Computed values

LiCu₃Al₄O₈ in C2 by DFT-r2SCAN => calculated band gap 1.56 eV
LuIn2GaO6 in P-6m2 by DFT-PBE (remark: doubtful) => calculated band gap 1.36 eV
AuAlAsCl in R3m by DFT-HSE06 => calculated band gap 1.80 eV
lead scandium tantalate in Amm2 by HSEsol => calculated band gap 3.78 eV
Na₂NiTiO₄ in P2/m, +1.5% equibiaxial strain in (100), other strain components zero by DFT-HSE06 => calculated band gap 2.99 eV
ordered Nb₀.₅Ta₀.₅ in P4/mmm by TPSS => calculated band gap 0.00 eV
ordered Mg₀.₇₅Zn₀.₂₅O in Pm3̄m by DFT-r2SCAN => calculated band gap 3.05 eV
ordered SnSe₀.₄Te₀.₆ in R3̄m, +2.4% [0001] uniaxial strain by HSEsol => calculated band gap 0.00 eV